DFT results

| crystal | case | functional | remark | result |
|---|---|---|---|---|
| a regular Si-N bond near the interface of nitrided SiO2 on the polar faces of 4H-SiC | 1.6 Å into the amorphous SiO2 from interface 1, the Si face, (0001), of 4H-SiC against nitrided SiO2, total charge 0, reaction: Si-N + H2O → Si-OH + H-N | r2SCAN + transition-state theory with a kT/h prefactor | one path at one site in one model; may include a change elsewhere in the stack; not checked against measurements | log₁₀ of the forward reaction rate (s⁻¹) including zero-point energy at 125 °C -2.2; log₁₀ of the forward reaction rate (s⁻¹) including zero-point energy at 400 °C 4.2; log10(k_rev/s⁻¹) with zero-point energy correction at 125 °C 2.2; log10(k_rev/s⁻¹) with zero-point energy correction at 400 °C 6.8 |
| an O vacancy near the interface of SiO2 on Si0.75Ge0.25(001) strained to Si | 0.9 Å into the Si0.75Ge0.25 from interface 1, total charge 0, reaction: among the atoms of Si-Si + NH3, a step that breaks N-H and forms Si-H | HISS + transition-state theory with a kT/h prefactor | one path at one site in one model; a more direct path may be much lower; not checked against measurements | log₁₀ of the forward reaction rate (s⁻¹) including zero-point energy at 125 °C 9.8; log₁₀ of the forward reaction rate (s⁻¹) including zero-point energy at 400 °C 11.3; log10(k_rev/s⁻¹) with zero-point energy correction at 125 °C 1.3; log10(k_rev/s⁻¹) with zero-point energy correction at 400 °C 6.3 |
| regular O atom near the interface of SiO2 on Si0.5Ge0.5(001) strained to Si | 0.3 Å into the Si0.5Ge0.5 from interface 1, total charge +1, reaction: H in a bond of the channel → H on the interface's O | HISS + transition-state theory with a kT/h prefactor | one path at one site in one model; more than one step, with one saddle converged; not checked against measurements | log₁₀ of the forward reaction rate (s⁻¹) including zero-point energy at 125 °C -9.4; log₁₀ of the forward reaction rate (s⁻¹) including zero-point energy at 400 °C 0.0; log10(k_rev/s⁻¹) with zero-point energy correction at 125 °C -5.5; log10(k_rev/s⁻¹) with zero-point energy correction at 400 °C 2.3 |
| an O vacancy near the interface of amorphous ZrO2 on amorphous Al2O3 | 5.2 Å into the amorphous Al2O3 from interface 1, total charge 0, reaction: the O vacancy + H2 → 2 H on its cations | HISS + transition-state theory with a kT/h prefactor | one path at one site in one model; not checked against measurements | log₁₀ of the forward reaction rate (s⁻¹) including zero-point energy at 125 °C 6.5; log₁₀ of the forward reaction rate (s⁻¹) including zero-point energy at 400 °C 9.4; log10(k_rev/s⁻¹) with zero-point energy correction at 125 °C -16.3; log10(k_rev/s⁻¹) with zero-point energy correction at 400 °C -4.2 |
| near-interface O vacancy in Al2O3/Si(001) | 2.8 Å into the amorphous Al2O3 from interface 1, the upper (001) face of Si against Al2O3, total charge +1, reaction: H in the O vacancy → the vacancy + H on a nearby anion | HSE06 + transition-state theory with a kT/h prefactor | one path at one site in one model; not checked against measurements | log₁₀ of the forward reaction rate (s⁻¹) including zero-point energy at 125 °C -27.5; log₁₀ of the forward reaction rate (s⁻¹) including zero-point energy at 400 °C -10.8; log10(k_rev/s⁻¹) with zero-point energy correction at 125 °C 4.4; log10(k_rev/s⁻¹) with zero-point energy correction at 400 °C 8.1 |
| Si dangling bond back-bonded to three O atoms near the Si(001)/SiO2 interface, model 3 | 3.6 Å into the amorphous SiO2 from interface 2, total charge 0, reaction: Si-H + H2O → Si-OH + H2 | RPBE + transition-state theory with a kT/h prefactor | one path at one site in one model; not checked against measurements | log₁₀ of the forward reaction rate (s⁻¹) including zero-point energy at 125 °C -3.0; log₁₀ of the forward reaction rate (s⁻¹) including zero-point energy at 400 °C 3.7; log10(k_rev/s⁻¹) with zero-point energy correction at 125 °C -14.0; log10(k_rev/s⁻¹) with zero-point energy correction at 400 °C -2.8 |
| near-interface Si-N bond (regular, non-defective) in Si3N4 on polar-face Al0.25Ga0.75N | 1.1 Å into the amorphous Si3N4 from interface 2, the N face, (000-1), of Al0.25Ga0.75N against Si3N4, total charge 0, reaction: Si-N + H2 → Si-H + H-N | HSE06 + transition-state theory with a kT/h prefactor | one path at one site in one model; the bonds that change differ from those named; not checked against measurements | log₁₀ of the forward reaction rate (s⁻¹) including zero-point energy at 125 °C -17.1; log₁₀ of the forward reaction rate (s⁻¹) including zero-point energy at 400 °C -4.6; log10(k_rev/s⁻¹) with zero-point energy correction at 125 °C -15.1; log10(k_rev/s⁻¹) with zero-point energy correction at 400 °C -3.4 |
| regular near-interface Hf-O bond for (100)-oriented orthorhombic Hf0.5Zr0.5O2 on amorphous Al2O3 | 0.0 Å into the amorphous Al2O3 from interface 1, total charge 0, reaction: among the atoms of Hf-O + H2O, a step that breaks Al-O, Al-O, Al-O and O-H and forms Zr-O, Hf-O, Al-O, Al-O, Al-O and O-H | r2SCAN + transition-state theory with a kT/h prefactor | one path at one site in one model; a more direct path may be much lower; not checked against measurements | log₁₀ of the forward reaction rate (s⁻¹) including zero-point energy at 125 °C -1.3; log₁₀ of the forward reaction rate (s⁻¹) including zero-point energy at 400 °C 4.8; log10(k_rev/s⁻¹) with zero-point energy correction at 125 °C -0.4; log10(k_rev/s⁻¹) with zero-point energy correction at 400 °C 5.2 |
| an As dangling bond (backed by two Ga) near the interface of Al2O3 on As-terminated GaAs(001) | 0.7 Å into the GaAs from interface 1, the upper As-terminated (001) face of GaAs against Al2O3, total charge 0, reaction: among the atoms of As• + NH3, a step that breaks As-As, Al-N and N-H and forms As-N, As-H and Al-N | r2SCAN+rVV10 + transition-state theory with a kT/h prefactor | one path at one site in one model; a more direct path may be much lower; not checked against measurements | log₁₀ of the forward reaction rate (s⁻¹) including zero-point energy at 125 °C -16.8; log₁₀ of the forward reaction rate (s⁻¹) including zero-point energy at 400 °C -4.4; log10(k_rev/s⁻¹) with zero-point energy correction at 125 °C -9.0; log10(k_rev/s⁻¹) with zero-point energy correction at 400 °C 0.2 |
| Si dangling bond (Si_2O≡Si•) near the interface of the HfO2/SiO2 stack with Si(001) (model 2) | 0.5 Å into the Si from interface 1, the upper (001) face of Si against SiO2, total charge 0, reaction: Si• + HF → Si-F + H | RPBE + transition-state theory with a kT/h prefactor | one path at one site in one model; the released atom ends up bonded, not free; the reactants have a lower arrangement; not checked against measurements | log₁₀ of the forward reaction rate (s⁻¹) including zero-point energy at 125 °C 2.6; log₁₀ of the forward reaction rate (s⁻¹) including zero-point energy at 400 °C 7.1 |
| unsaturated Ga bond with As_2O back-bonds near the interface of Al2O3 on cation-terminated In0.5Ga0.5As(001) | 0.5 Å into the In0.5Ga0.5As from interface 2, the lower cation-terminated (001) face of In0.5Ga0.5As against Al2O3, total charge 0, reaction: among the atoms of Ga-H + H′2, a step that breaks In-H and H-H and forms Ga-H, In-O and H-H | HISS + transition-state theory with a kT/h prefactor | one path at one site in one model; a more direct path may be much lower; the reactants have a lower arrangement; not checked against measurements | log₁₀ of the forward reaction rate (s⁻¹) including zero-point energy at 125 °C 9.8; log₁₀ of the forward reaction rate (s⁻¹) including zero-point energy at 400 °C 11.3 |
| unsaturated bond on a Ge atom bonded to three other Ge atoms, close to the interface of HfO2 on Ge(001) | 0.6 Å into the Ge from interface 1, the upper (001) face of Ge against HfO2, total charge 0, reaction: Ge-H → H in one of that atom's back bonds | r2SCAN + transition-state theory with a kT/h prefactor | one path at one site in one model; the bonds that change differ from those named; the reactants have a lower arrangement; not checked against measurements | log₁₀ of the forward reaction rate (s⁻¹) including zero-point energy at 125 °C 9.7; log₁₀ of the forward reaction rate (s⁻¹) including zero-point energy at 400 °C 11.3 |